r2SCAN+rVV10 gives Pb2GeTeSe2 (10-13) in P3m1 a surface energy of 0.39 J m-2.

r2SCAN gives the (111) surface of Ta4SiB in P4/mcc a surface energy of 3.25 J m-2.

r2SCAN gives YGa3 (111) in Pm-3m a surface energy of 0.91 J m-2.

r2SCAN+rVV10 gives the (111) surface of TlPbCuAs2S5 in P-1 a surface energy of 0.28 J m-2.